1. the aqueous cleavage of the Si-Si bond of SiH3-SiH3 (a cluster model of silicon) by F⁻, 1 further explicit water, etchant at 1 mol/L, associative path: r²SCAN-D4/SMD//B3LYP-D4 (remark: this method missed its lab check; no saddle was found, so a constrained structure stands in for it; with so few waters the separated reactants lie too high, so the etchant seems too reactive) free energy of the Si–O bond-forming transition state TS3 relative to the isolated reactants at 25 °C 52.3 kJ/mol